DFT results

low-density amorphous InGaZnO4 (5.24 g/cm³) with one O atom replaced by N (O site, d(O–Ga) = 1.86, 1.90 Å and d(O–Zn) = 2.03, 2.27 Å in the pristine structure) was studied in HSE06 (remark: a learned potential made the glass; not checked against measurements, and a related check on crystals missed; one site in one model), where its energy of the oxygen vacancy filling reaction with half a molecule of N2 (defect charge 0 unfilled and -1 filled, Fermi level at the conduction band minimum, negative if favoured) equals -0.80 eV and its energy of the oxygen vacancy filling reaction with half a molecule of N2 (defect charge +2 unfilled and -1 filled, Fermi level at the conduction band minimum, negative if favoured) equals -0.40 eV.